DFT results

With HSE06 with spin–orbit coupling, we obtain for electrons in SrAgScS3 (P21/m) a Seebeck coefficient α for a doping density of 1e+18/cm³ at 300 K of -441 uV/K, a Seebeck coefficient α for a doping density of 1e+19/cm³ at 300 K of -248 uV/K, a Seebeck coefficient α for a doping density of 1e+20/cm³ at 300 K of -91 uV/K and a Seebeck coefficient α for a doping density of 1e+21/cm³ at 300 K of -19 uV/K. Calculations on n-type conduction in nordenskiöldine (CaSn(BO$_{3}$)$_{2}$) with r²SCAN with spin–orbit coupling yield a Seebeck coefficient α for a doping density of 1e+18/cm³ at 300 K of -453 uV/K, a Seebeck coefficient α for a doping density of 1e+19/cm³ at 300 K of -260 uV/K, a Seebeck coefficient α for a doping density of 1e+20/cm³ at 300 K of -98 uV/K and a Seebeck coefficient α for a doping density of 1e+21/cm³ at 300 K of -31 uV/K. Calculations on n-type conduction in InNbO$_{3}$ (R$\bar{3}$, No. 148) with r²SCAN with spin–orbit coupling (remark: The undoped crystal's own electrons and holes change the coefficient by 10 μV/K or more up to 10¹⁸ per cm³ at 900 K, and the second set's often at heavier doping and lower temperature too. Those values hang on the gap, and on giving electrons and holes the same relaxation time. r2SCAN usually makes a gap too narrow. HSE06 gives these bands a gap of 1.53 eV) yield a Seebeck coefficient α for a doping density of 1e+18/cm³ at 300 K of -721 uV/K, a Seebeck coefficient α for a doping density of 1e+19/cm³ at 300 K of -523 uV/K, a Seebeck coefficient α for a doping density of 1e+20/cm³ at 300 K of -325 uV/K and a Seebeck coefficient α for a doping density of 1e+21/cm³ at 300 K of -131 uV/K. Calculations on n-type conduction in AgScMo$_{2}$O$_{8}$ (P$\bar{3}$m1, No. 164) with r²SCAN with spin–orbit coupling yield a Seebeck coefficient α for a doping density of 1e+18/cm³ at 300 K of -705 uV/K, a Seebeck coefficient α for a doping density of 1e+19/cm³ at 300 K of -507 uV/K, a Seebeck coefficient α for a doping density of 1e+20/cm³ at 300 K of -312 uV/K and a Seebeck coefficient α for a doping density of 1e+21/cm³ at 300 K of -138 uV/K.